Simulation summary

| compound | case | method | remark | change in electron barrier height, ΔΦB,n (positive = higher EWF) [eV] |
|---|---|---|---|---|
| C-substituted O site in an a-SiO₂ stack with W(110) electrodes on both sides and 1.8 more O per square nanometre | 1.2 Å from the electrode's outer plane at interface 1, at a site bonded to 1 Si + 2 W, 8.8×10¹³ per cm² | DFT-HSE06 | one site in one model; only its sign was checked against measurements | 0.07 |
| La on Ti's site in a stack of monoclinic HfO₂(001) between Ti₃AlC(001) electrodes | in the electrode's outer plane at interface 1, at a site bonded to 4 Al + 1 C + 1 O, 7.5×10¹³ per cm² | DFT-r2SCAN | one site in one model; only its sign was checked against measurements | 0.11 |
| oxygen on nitrogen's site in a stack of monoclinic HfO₂(001) sandwiched between TiN(111) electrodes | 3.5 Å inside the electrode from interface 1, at a site bonded to 6 Ti, 6.3×10¹³ per cm² | DFT-HSE06 | one site in one model; only its sign was checked against measurements | -0.01 |
| Cl_O in orthorhombic Hf₀.₅Zr₀.₅O₂ between TiN(111) electrodes with 5.6 extra O per nm² | 1.6 Å from the electrode's outer plane at interface 2, at a site bonded to 3 Ti + 1 Zr, 6.3×10¹³ per cm² | LAK | one site in one model; the oxide holds a little charge at the Fermi level; only its sign was checked against measurements | -0.10 |
| Al on Ti's site in a stack of monoclinic ZrO2(010) between TiN(001) electrodes with 5.5 more O per nm² | 1.0 Å from the electrode's outer plane at interface 1, at a site bonded to 5 N + 1 O, 9.2×10¹³ per cm² | DFT-HSE06 | one site in one model; the defect moves or rebonds away from this site; only its sign was checked against measurements | -0.07 |
| N vacancy in TiN(001)/a-Ta₂O₅/TiN(001) | in the electrode's outer plane at interface 1, at a site bonded to 1 Ta + 5 Ti, 8.6×10¹³ per cm² | DFT-HSE06 | one site in one model; the oxide holds a little charge at the Fermi level; only its sign was checked against measurements | -0.01 |
| H on O's site in a stack of monoclinic HfO₂(001) between TaC(001) electrodes | 1.9 Å from the electrode's outer plane at interface 1, at a site bonded to 2 Hf + 1 Ta, 7.5×10¹³ per cm² | DFT-PBEsol | one site in one model; includes another atom's leaving its site; includes a wider rearrangement of the stack; only its sign was checked against measurements | -0.01 |
| W on Zr's site in a stack of orthorhombic Hf0.5Zr0.5O2 between W(001) electrodes with 6.0 more O per nm² | 2.6 Å from the electrode's outer plane at interface 1, at a site bonded to 7 O, 7.5×10¹³ per cm² | LAK | one site in one model; only its sign was checked against measurements | -0.03 |